Simulation summary

SnGe2Si3N8 (#12) by PBEsol → bulk modulus 255 GPa
NaBiSn2O6 (#99), external pressure of 4.5 GPa by PBE → hole mass (harmonic mean over directions) 1.919 m_e
Na2Hg2CTe (#187) by MACE-MPA-0 (machine-learned potential) → lowest optical phonon at the zone centre (negative if imaginary) -125.4 cm⁻¹
Pb2HfSnO6 (#87) by MACE-MPA-0 (machine-learned potential) → lowest optical phonon at the zone centre (negative if imaginary) -78.77 cm⁻¹